Computed values

Formula & Symmetry & System & Method & Result \\
\hline
ordered Hg0.5Zn0.5S & Pmc2_1, No. 26 & cadmium substituting for mercury, 25% Cd & r2SCAN+rVV10+SOC & computed widest gap near the Fermi level 1.175 eV; computed gap between filled and empty levels 1.175 eV \\
Ti5Rh4Pd & P4/mmm & (110) surface, 8.2 Å film & HISS & computed band gap 0.00 eV \\
Rb2AgCoCl6 & Fm-3m, No. 225 & tin substituting for cobalt, 1 in 4 & r²SCAN & lattice constant a 10.11 Å; mean distance from the doped site to its 6 nearest neighbours 2.443 Å; change in volume per atom 6.576 % \\
Au2Sn3 & P6_3/mmc, No. 194 & neutral tin vacancy (4-fold site), 40-atom cell & WC & density of states within about 0.4 eV of the Fermi level 0.411 states/eV per atom \\
ScSbO3 & R3m, No. 160 & - & MS2 & computed band gap 3.67 eV \\
Hf2CuAuZn8 & Immm, No. 71 & - & PET-OMAD-S (machine-learned potential) & transverse speed of sound in a polycrystal 1.823 km/s; elastic Debye temperature 247.8 K \\
Sr2Ga2Ge & C2/m, No. 12 & neutral strontium self-interstitial, 30-atom cell & HSE06 & density of states within about 0.4 eV of the Fermi level 0.283 states/eV per atom \\
Co5Se8 & I-4m2, No. 119 & - & LDA & density of states within about 0.4 eV of the Fermi level 0.753 states/eV per atom \\